DFT results

1. YOsIr (0 0 1) surface [Imma]: DFT-r2SCAN work function 3.98 eV
2. BaW4N6 [Pmm2]: DFT-r2SCAN bulk modulus B 221 GPa
3. Cu2NiMn3O8 [Cm]: r2SCAN+U density 5.46 g/cm3, formation energy with respect to competing phases 47 meV/atom
4. Ca4HfC9 [Im-3m]: DFT-r2SCAN cell volume per atom 13.8 A^3/atom
5. Li4NiSn4O12 [C2/m]: DFT-r2SCAN bulk modulus B 98 GPa
6. GeVO4 [I41md]: r2SCAN+U formation energy per atom -2.20 eV per atom
7. Eu2RuH6 [Fm-3m]: r2SCAN+rVV10 bulk modulus B 59 GPa
8. La9GaSe11 [C2]: r2SCAN+rVV10 formation energy per atom -2.20 eV per atom
9. Ba3CoO5 [I4/mcm]: r2SCAN+U largest atom-resolved magnetic moment 2.95 μ_B, μ0M 0.00 T, magnetic energy difference ΔE = E_other − EFM (lowest-energy other order) -1 meV per magnetic atom
10. La5Sn3 [P63/mcm]: DFT-r2SCAN largest atom-resolved magnetic moment 0.33 μ_B, μ0M 0.12 T, modulus of the electron spin polarization P(EF) 63 %, magnetic energy difference ΔE = E_other − EFM (lowest-energy other order) 12 meV per magnetic atom
11. ZnGa2SnN4 [Pmn21]: DFT-r2SCAN clamped-ion permittivity ε∞ computed with the r2SCAN functional 6.16
12. ScWN3 (10-14) surface [R3c]: DFT-r2SCAN (remark: may be polar) E_surf 2.31 J/m2
13. wurtzite AlP [P63mc], silicon atom occupying a phosphorus lattice site: r2SCAN, against HSE06's band edges EA − EV of the dopant 0.78 eV, deepest defect level measured from the nearest band edge 0.78 eV
14. Ni3Ta7O19 [P63/m]: DFT-r2SCAN (remark: the magnetic order is undecided) largest atom-resolved magnetic moment 0.91 μ_B, μ0M 0.10 T, magnetic energy difference ΔE = E_other − EFM (lowest-energy other order) 0.0 meV per magnetic atom
15. CaYHf8C3N7 (0001) surface [R3m]: DFT-r2SCAN (remark: on the second side of (0001), N next to Ca, H to Ca and N) energy barrier for NH3 dissociation from the molecularly adsorbed state (r²SCAN) 0.39 eV, r²SCAN transition state energy for dissociative chemisorption of NH3 -0.64 eV
16. K3LuF6 (1 0 0) surface [Ia-3]: r2SCAN+rVV10 E_surf 0.46 J/m2
17. AuGaTe2 [I-42d]: HSE06 with spin-orbit coupling SOC-induced band gap narrowing (HSE06) 0.24 eV
18. Zr2SnN4 [Fd-3m]: r2SCAN+rVV10 bulk modulus B 206 GPa
19. Zn2SbN3 (0 1 1) surface [Imm2]: r2SCAN+rVV10 E_surf 1.59 J/m2
20. Mn6Fe4Ge5Si [Cm], hydrogen at an interstitial site: DFT-r2SCAN single-atom hydrogen binding energy in the host -0.22 eV, ΔV on adding one H atom 2.4 Å³, net cell magnetic moment change ΔM for one added H atom 1.78 μ_B, loss of net moment upon insertion of a single hydrogen atom -1.78 μ_B
21. Rb7InBr4F4 [R3m]: DFT-r2SCAN formation energy per atom -2.23 eV per atom
22. MgHf5N6 [C2/m]: DFT-r2SCAN bulk modulus B 261 GPa
23. CaInGe2Te4 [R-3m]: DFT-r2SCAN bulk modulus B 47 GPa
24. KPtGa4Ge2 [P4/mmm]: r2SCAN+rVV10 formation energy with respect to competing phases 40 meV/atom, total density of states (TDOS) at EF 0.26 per eV per atom